Computed values

PBEsol ΔSCF on r2SCAN+rVV10 geometries run on amorphous Al₂O₃ bearing 7.2 OH groups per square nanometer, F atom (bonded to Ta, and to Al of the surface) of intact adsorbed TaF5, coverage 0.90 per nm² (remark: its lab check passed, but had no case like this; one small patch, and a learned potential made the glass; the surface is metastable, as it has a lower form; a bond of the surface opens) finished: binding energy Eb of the fluorine 1s level with respect to the vacuum level of the surface without adsorbates (calibrated to one measured line) = 690.17 eV
PBEsol on HSE06 geometries run on 4H-SiC (P63mc), O on C's site next to O on C's site, 4H polytype, charge +1, spin 1/2, on the hexagonal site of C and the hexagonal site of C, about C1 symmetry, nucleus: Si with 4 C at 1.87 to 1.88 Å, 3.01 Å from the atom with the most spin (remark: this charge is never the stable one; the isotropic part lacks core polarization) finished: A_iso(²⁹Si) = -32.4 MHz, b(²⁹Si) (A∥ = a + 2b) = -3.28 MHz
r2SCAN run on a-InGaZnO (In:Ga:Zn = 1:2:1), O atom (bonded to 1 In, 2 Ga and 1 Zn; 2.64 Å from the defect) at interstitial H (charge +1; as a hydroxyl; nearest metals Ga at 2.4 Å, Ga at 2.4 Å, Zn at 2.4 Å, Ga at 2.7 Å and Zn at 2.9 Å) (remark: such values missed their lab check; a learned potential made the glass) finished: C_Q (e²qQ/h) of ¹⁷O = -3.39 MHz, EFG asymmetry parameter η = 0.82
rev-vdW-DF2//r2SCAN+rVV10 run on rearranged form of hydroxylated hexagonal La2O3(0001), with OH, after replacing 5.0 OH per nm² by Cl, removal of one surface atom as LaCl3(g), 1.20 nm² cell (remark: not checked against measurements; a rebuilt layer, which a real surface needn't reach; an upper bound) finished: removal energy of the most easily removed site found, with surface species providing any ligands = 6.55 eV